Simulation summary

gaseous Si2⁺, quartet, cation of: disilicon | ωB97X-D3(BJ) | Hirshfeld atomic charge of each Si 0.50 e | Hirshfeld N_α − N_β for each Si atom 1.5